| Compound | Space group | System | Theory | Remark | Result |
|---|---|---|---|---|---|
| Ag2Te3 | Immm | - | DFT (PBEsol) | - | cell volume per atom 27.6 Å3/atom |
| Mn2Fe3Ni2 | C2/m, #12 | (100) surface, film thickness 4.9 Å | HSE06 hybrid DFT | not the ground state; doubtful | E_vac − EF 4.27 eV |
| Sc2PSe | R-3m, #166 | - | HSE06 hybrid DFT | - | cell volume per atom 19.4 Å3/atom |
| ZnReF6 | R-3 | (11-20) surface, 5.2 Å film | HSE06 hybrid DFT | - | E_vac − E_CBM 3.94 eV |
| Sr4Ag | I4/m | - | rev-vdW-DF2 | - | calculated Eg 0.00 eV |
| Nb4Ru5Ni | C2/m, #12 | - | r2SCAN meta-GGA | - | cell volume per atom 15.1 Å3/atom |
| MgCd2HgTe4 | I-42m, #121 | mercury-site aluminum, site fraction 1/4 | r2SCAN meta-GGA | - | a-axis lattice constant 6.565 Å; c 12.98 Å; mean dopant-site bond length (CN = 4) 2.671 Å; relative change in volume per atom -0.048 % |
| CaLaGaSi | Amm2, #38 | neutral vacancy on the calcium sublattice, 28-atom supercell | DFT (PBEsol) | - | average DOS within approximately ±0.4 eV of the Fermi level 0.591 states/eV per atom |
| CaPtAl | Pnma | (100) surface, 7.1 Å film | HSEsol | - | average DOS within approximately ±0.2 eV of the Fermi level 0.575 states/eV per atom |
| Hf2CoNiSi4 | Pm, #6 | - | r2SCAN meta-GGA | - | average DOS within approximately ±0.4 eV of the Fermi level 0.324 states/eV per atom |
| LuScO3 | Pnma | (100) surface, 8.4 Å film | HSE06 hybrid DFT | - | average nearest-neighbor distance ⟨dNN⟩ 2.053 Å; slab thickness between the outermost nuclei 7.229 Å; shortest interatomic distance 1.969 Å |
| LaAu2 | Imma | (110) surface, 9.8 Å film | HSE12s | - | calculated Eg 0.00 eV |
| CaPtIn5 | P4/mmm, #123 | indium-site cadmium (11-fold site), site fraction 1/20 | rev-vdW-DF2 | - | average DOS within approximately ±0.4 eV of the Fermi level 0.339 states/eV per atom |
| Ga7P3As4 | Imm2, #44 | - | HSE06 hybrid DFT | - | calculated widest band gap in the vicinity of the Fermi level 1.878 eV; calculated E_gap (HOMO-LUMO) 1.878 eV |
| LaAg5 | P6/mmm | Mg substituting for Ag (6-fold site), 1 in 30 | SevenNet-l3i5 (machine-learned potential) | - | energy of substitution -0.09 eV |
| Al5As3Sb2 | R3m, #160 | - | DFT (PBEsol) | - | average electron effective mass 0.10 m_e |
| Pd5Bi2 | P-1, #2 | neutral vacancy on the palladium sublattice (site 3 of 4), 28-atom supercell | HSE06 hybrid DFT | - | average DOS within approximately ±0.4 eV of the Fermi level 0.366 states/eV per atom |
| Sr2MoAlO6 | Fm-3m, #225 | neutral aluminum-on-molybdenum antisite defect, 40-atom supercell | DFT (PBEsol) | - | average DOS within approximately ±0.4 eV of the Fermi level 0.215 states/eV per atom; spin polarisation of the electronic states near the Fermi level 12.71 %; total spin moment per cell 0.452 μB; largest atomic spin magnetic moment 0.088 μB |
| VPt3 | P63/mmc | (0001) surface, 6.7 Å film | CHGNet 0.3.0 (machine-learned potential) | - | surface formation energy 0.94 J m-2 |
| Hf3PtS4Te4 | P2/m | - | HSE06+D3(BJ) | - | average DOS within approximately ±0.4 eV of the Fermi level 0.200 states/eV per atom |
| Pb2Ti3O8 | P-1 | - | M06-SX | - | calculated widest band gap in the vicinity of the Fermi level 3.559 eV; calculated E_gap (HOMO-LUMO) 3.559 eV |
| BaRhF6 (barium hexafluoridorhodate(IV)) | R-3m, #166 | fluorine-site oxygen, with 16.7% oxygen | HSE06 hybrid DFT | - | total spin moment per cell 2 μB; largest atomic spin magnetic moment 0.883 μB |
| AgSn4Se5 | I4/m, #87 | - | r2SCAN meta-GGA | - | cell volume per atom 25.6 Å3/atom |
| monoclinic disilver carbonate | - | carbon-site nickel, site fraction 1/6 | DFT (PBEsol) | doubtful: the moment doesn't fit the electron count, so bands are partly filled on this k-mesh | total spin moment per cell 3.378 μB; largest atomic spin magnetic moment 1.680 μB |
| CaNi5 | P6/mmm, #191 | neutral hydrogen at an interstitial site, 36-atom simulation cell, Ni-rich chemical potentials | HSE06 hybrid DFT | doubtful: it includes the strain energy of another functional's geometry | formation enthalpy -1.92 eV |
| AuCuSn2 | P3m1, #156 | tin-site cadmium (site 1 of 8), site fraction 1/24 | r2SCAN meta-GGA | doubtful | energy of substitution -0.02 eV |
| MgTa2Se3S | Pmn21 | - | HSE06 hybrid DFT | - | calculated Eg 0.72 eV |
| L12 PtCu3 | - | platinum-site arsenic, site fraction 1/8 | r2SCAN meta-GGA | - | average DOS within approximately ±0.4 eV of the Fermi level 0.328 states/eV per atom |
| Zn4SSe3 | I-42m, #121 | selenium-site phosphorus (site 2 of 2), site fraction 1/12 | r2SCAN meta-GGA | - | a-axis lattice constant 5.555 Å; c 11.25 Å; mean dopant-site bond length (CN = 4) 2.317 Å; relative change in volume per atom -0.883 % |
| YFeF6 | C2/m | (100) surface, 13.1 Å film | SCAN+rVV10 | - | ionization potential 9.01 eV |
| Au2Ag | I4/mmm | neutral Ag vacancy, 27-atom cell | HSE06 hybrid DFT | - | average DOS within approximately ±0.4 eV of the Fermi level 0.221 states/eV per atom |
| BaSO4 (barium sulphate) | Pnma, #62 | (001) surface, film thickness 3.6 Å | r2SCAN meta-GGA | - | ionization potential 6.67 eV |